According to r2SCAN meta-GGA, intermetallic YAu2In3 (Pmc21) has a plasma frequency ωp of 3.52 eV, a square root of the mean-square Fermi velocity of 5.23 ×10⁵ m/s, a ρλ of 23.3 ×10⁻¹⁶ Ω m², a minimum plasma energy ħω_p of 2.78 eV, a maximum plasma frequency of 3.87 eV and a figure of merit ρλ along the optimal transport axis of 19.8 ×10⁻¹⁶ Ω m².